DFT results

| crystal | case | functional | remark | result |
|---|---|---|---|---|
| gaseous Mo(CO) | name: carbonylmolybdenum | B2GP-PLYP-D3(BJ)//ωB97X-D3(BJ) | this method's mean absolute error is over its lab check's limit; a ground state's spin is unsure | adiabatic electron affinity 0.78 eV |
| amorphous indium-zinc oxide (1:2 In:Zn) | O atom (bonded to 1 In and 3 Zn; to 2 In and 2 Zn without the defect; 2.58 Å from the defect) at an O vacancy (charge +2; the missing O was bonded to 2 In and 2 Zn; nearest metals Zn at 2.3 Å, Zn at 2.3 Å, In at 2.7 Å, In at 3.0 Å and Zn at 3.0 Å) | DFT (r2SCAN) | not checked against measurements; a learned potential made the glass; without the cell's charged background, about 0.2 eV higher per unit of positive charge; with the core hole its sign may differ | initial-state O 1s binding-energy shift (relative to its element's mean in the defect-free film) 0.34 eV; initial-state O 1s binding-energy shift (relative to the same atom without the defect) -0.25 eV |
| amorphous gallium-zinc oxide (1:1 Ga:Zn) | Ga atom (bonded to 4 O; 3.04 Å from the defect) at interstitial H (charge -1; as a hydroxyl; nearest metals Zn at 2.4 Å, Zn at 2.5 Å, Ga at 2.6 Å, Zn at 2.7 Å and Ga at 2.9 Å) | DFT (r2SCAN) | not checked against measurements; a learned potential made the glass; metals trap two of the electrons; without the cell's charged background, about 0.2 eV higher per unit of positive charge; with the core hole its sign may differ | initial-state Ga 1s binding-energy shift (relative to its element's mean in the defect-free film) 0.27 eV; initial-state Ga 1s binding-energy shift (relative to the same atom without the defect) 0.06 eV |
| adsorbed C2H6 on clean AlN(10-10) | molecular adsorption, coverage 1.08 nm⁻² | r²SCAN+rVV10 | - | net Bader charge on the adsorbate -0.06 e; vacuum level shift on adsorption -0.58 eV |
| gas-phase silylation Sc(Me-amd)3 + SiH4 → Sc(Me-amd)2(SiH3) + HMe-amd | HMe-amd: N,N'-dimethylacetamidine, Me-amd: N,N'-dimethylacetamidinate | ωB97X-D3(BJ) | - | reaction entropy at 298 K and 1 bar 79.0 J/(mol K); zero-point contribution to the reaction enthalpy 8.7 kJ/mol |
| the reaction SiF3CH3* → CH3* + SiF3* on Mo/Si-terminated tetragonal MoSi2(110) | - | RPBE//rev-vdW-DF2 | not checked against measurements | reaction energy (each species adsorbed separately) 0.06 eV |
| substitutional Nb impurity at a lattice site 2.2 Å beneath the (0001) surface of Ti | - | r²SCAN+rVV10 on rescaled rev-vdW-DF2 geometries | the same calculation in rev-vdW-DF2 missed its lab check on pure metals; magnetic, but relaxed without spin | substitution energy (Nb taken from solid Nb, Ti returned to solid Ti) 0.33 eV |
| product complex (PC) for the abstraction W(CH3)6(g) + NH2(g) → W(CH2)(CH3)5(g) + NH3(g) | total electron spin 1/2 | ωB97M-V//ωB97X-D3(BJ) | not checked against measurements | enthalpy at 298 K relative to the separated reactants -85.9 kJ/mol |